{"formula": "SnGeSi", "sg": "Cm", "case": "biaxially strained by -1.6% in the (001) plane", "xc": "GFN1-xTB (tight binding)", "total energy per atom referenced to zero strain [meV atom⁻¹]": 4.275, "average in-plane stress (tensile positive) [GPa]": -1.643}
{"formula": "KNaSbNbO6", "sg": "F-43m", "case": "biaxially strained by +3% in the (110) plane", "xc": "GGA-PBE", "total energy per atom referenced to zero strain [meV atom⁻¹]": 21.77, "average in-plane stress (tensile positive) [GPa]": 8.865}
{"formula": "Sn5ZnO6", "sg": "Pmm2", "case": "uniaxial strain ∥ [010]: -1%", "xc": "PBE+D3(BJ)", "total energy per atom referenced to zero strain [meV atom⁻¹]": 0.109, "uniaxial stress (+ tensile, − compressive) [GPa]": -0.186, "hole conductivity effective mass (directional harmonic mean) [m_e]": 1.001}
{"formula": "HfZrGeSiO8", "sg": "I-4", "case": "+0.8% biaxial strain in the (001) plane", "xc": "PET-MAD-S 1.6+D3(BJ) (machine-learned potential)", "total energy per atom referenced to zero strain [meV atom⁻¹]": 2.013, "average in-plane stress (tensile positive) [GPa]": 3.972}
{"formula": "Li5TaO5", "sg": "C2/m", "case": "uniaxial strain ∥ [100]: -1.6%", "xc": "optB88-vdW", "total energy per atom referenced to zero strain [meV atom⁻¹]": 1.183, "uniaxial stress (+ tensile, − compressive) [GPa]": -2.394}
{"formula": "4H-SiC", "sg": "P63mc", "case": "+1.2% biaxial strain in the (0001) plane", "xc": "GFN1-xTB (tight binding)", "total energy per atom referenced to zero strain [meV atom⁻¹]": 4.884, "average in-plane stress (tensile positive) [GPa]": 5.659}
{"formula": "Hg2Mg3S4Se", "sg": "R3m", "case": "+2% biaxial strain parallel to (0001), zero out-of-plane strain", "xc": "SevenNet-0 (machine-learned potential)", "total energy per atom referenced to zero strain [meV atom⁻¹]": 6.378, "average in-plane stress (tensile positive) [GPa]": 1.938}
{"formula": "SnGe2SiO8", "sg": "P2/m", "case": "+1% biaxial strain parallel to (001), zero out-of-plane strain", "xc": "MACE-MPA-0 (machine-learned potential)", "total energy per atom referenced to zero strain [meV atom⁻¹]": 3.131, "average in-plane stress (tensile positive) [GPa]": 4.918}